SnHg3STe3 (#156) by WC => calculated electronic band gap 0.00 eV
POI3 (#31), +0.5% uniaxial strain along [001] by rev-vdW-DF2 => calculated electronic band gap 1.69 eV